Simulation summary

CrCuSrAs2 in I-4m2, tetragonal by DFT-PBEsol -> mean density of states in a window of roughly ±0.2 eV centred on EF 0.478 states/eV per atom, near-EF spin polarization 83.78 %, polycrystalline shear modulus in the Voigt-Reuss-Hill approximation 28.23 GPa, Young's modulus (Voigt–Reuss–Hill average) 73.81 GPa, C11 120.9 GPa, C12 35.61 GPa
Ga2Ta2O2BrCl7 in P1, triclinic by DFT (LDA) (remark: doubtful: it includes the strain energy of another functional's geometry) -> mixing energy relative to TaGaOCl4 and TaGaOBr4 in the C2 structure 1.574 meV atom⁻¹
Al4Cr2Zr(101) slab in I4/mmm, tetragonal, 3.9 Å film by DFT-HSE06 -> vacuum work function 4.46 eV
BaLaNiRuO6 in I-4, (100) surface, 5.5 Å film by DFT-r2SCAN (remark: doubtful: the run may have ended in a false, metastable or unconverged electronic or spin state) -> surface energy per unit area 1.23 J/m^2
Ge3BiGaTe6 in Cm, neutral Te vacancy (site 2 of 6), 33-atom cell by r²SCAN+rVV10 -> mean density of states in a window of roughly ±0.4 eV centred on EF 0.296 states/eV per atom
Mg3Te2Se in Immm, orthorhombic by DFT-r2SCAN -> bulk modulus B0 54 GPa
ZrGeSiN4 in I212121, neutral Li interstitial, 28-atom cell, from the pure elements by r²SCAN+D3(BJ)-ATM -> defect formation enthalpy ΔHf 2.00 eV
SnGaBa2As(010) slab in P21/m, monoclinic, 9.2 Å film by DFT-r2SCAN -> ionization energy 3.17 eV